DFT results

- ordered InTe₀.₅Se₀.₅, free-standing 2D crystal, in-plane εxx = εyy = -1%: PET-OMat-S (machine-learned potential) lowest optical phonon at the zone centre (negative if imaginary) 30.81 cm⁻¹
- ordered ScIn₀.₅Ga₀.₅Se₃ in P6̄m2: MACE-MPA-0 (machine-learned potential) lowest optical phonon at the zone centre (negative if imaginary) -103.7 cm⁻¹
- SrSi2 in R-3m: r2SCAN meta-GGA density of states within about 0.2 eV of the Fermi level 0.166 states/eV per atom, mean Fermi velocity 4.222 10⁵ m/s
- SnMo₂WTe₈ in Pm, P = 4 GPa: DFT (PBEsol) calculated band gap 0.00 eV
- AlBP₂ in P4̄m2: MACE-MPA-0 (machine-learned potential) shear modulus (Hill average) 41.82 GPa, Young's modulus (Hill average) 106.8 GPa, elastic constant C11 127.6 GPa, elastic constant C12 30.77 GPa, elastic constant C13 64.87 GPa, elastic constant C33 165.6 GPa
- Zr₈C₃N₅ in C2/m, ordered, space group C2/m, 54% unlike pairs: DFT (PBEsol) (remark: without LO-TO splitting) top optical phonon 615 cm-1
- Hf2ZrSnS8, sheet: DFT (PBEsol) ionization energy 6.47 eV
- GaN, +2% strain applied along the [0001] axis: DFT (PBEsol) static permittivity 10.7; vs lab value: unstrained GaN (wurtzite, P63mc): static permittivity = 8.9
- AuBa₂SbS₄ in Pmmm: DFT (PBEsol) lattice constant a 4.171 Å, lattice constant b 5.373 Å, density 5.404 g/cm³, mean distance to the nearest neighbour 2.731 Å, shortest distance from Ba to its first shell of neighbours 2.868 Å, longest distance from Ba to its first shell of neighbours 3.408 Å
- B27 TiSi, +1% strain applied along the [010] axis: PET-OMat-S (machine-learned potential) (remark: without LO-TO splitting) top optical phonon 434 cm-1
- Ba2BiTaO6 in I4/m: DFT-LDA hole mass (harmonic mean over directions) 0.400 m_e
- ordered CdTe₀.₅Se₀.₅ in P4/mmm: PET-MAD-S 1.6 (machine-learned potential) (remark: doubtful: it includes the strain energy of another functional's geometry) energy of formation -0.50 eV/atom
- Pt₃ZrSe₈ in P2/m, under biaxial strain of +1.6% in the (001) plane: PBE+D3(BJ) density of states within about 0.4 eV of the Fermi level 0.276 states/eV per atom, energy relative to the unstrained cell 4.439 meV/atom, mean in-plane stress, positive in tension 2.020 GPa
- ordered In₀.₅Ga₀.₂₅Al₀.₂₅P in P3m1, same cell size and shape as In₂GaAlAs₄: DFT (PBE) calculated smallest direct gap 0.246 eV
- Ca₂BaPAs in P4mm, +1.6% biaxial strain in (100), no Poisson relaxation: DFT (PBE) energy relative to the unstrained cell 3.678 meV/atom, mean in-plane stress, positive in tension 1.017 GPa
- In₃PAs₂ in P3m1, ordered, space group P3m1, 33% unlike pairs: PET-OMat-S (machine-learned potential) volume 28.6 Å³/atom
- Si2CO6 in C2: HSE06@PBE calculated smallest direct gap 8.636 eV
- ordered MgS₀.₂₅Se₀.₅Te₀.₂₅ in Cm: PET-OMAD-S (machine-learned potential) shear modulus (Hill average) 13.93 GPa, Young's modulus (Hill average) 37.83 GPa, Poisson's ratio (Hill average) 0.357, longitudinal speed of sound in a polycrystal 4.418 km/s, transverse speed of sound in a polycrystal 2.081 km/s, elastic Debye temperature 233.1 K
- Ga₂ZnS₄ in I4̄, same cell size and shape as ZnGa₂Se₄: SCAN mean electron mass 0.23 m_e
- NaInI2O6 in Pc: PBE+rVV10L (remark: doubtful: the cell's symmetry or starting geometry may have kept it from a lower structure) hole mass (harmonic mean over directions) 1.104 m_e
- ordered Ta₀.₅Nb₀.₅P in Imm2, +3% strain applied along the [010] axis: r2SCAN meta-GGA energy relative to the unstrained cell 11.43 meV/atom, uniaxial stress, positive in tension 7.651 GPa
- Sr3MnVO7 in Amm2: r2SCAN meta-GGA net moment 0.33 μB/atom
- NiCoRu₂Si₈ in P4mm: DFT (PBE) volume 14.1 Å³/atom
- Zn₂MgO₃ in C2/m, ordered, space group C2/m, 44% unlike pairs: DFT (PBE) (remark: doubtful: it includes the strain energy of another functional's geometry) energy relative to the C2/m order with 50% unlike pairs 1.390 meV/atom